Computed values

At the the relaxation of a second structure type (r²SCAN+rVV10) level, wurtzite InP [P63mc] shows a DFT energy gap change upon transition to the B1 (rock-salt) phase of -1.13 eV and a change in volume ΔV/V0 upon conversion to the B1 (rock salt) phase of -19.5 %.